Calculated properties

- rock-salt MgO: GGA-PBEsol largest normal-mode wavenumber at the simulation cell's Brillouin-zone center 540.9 1/cm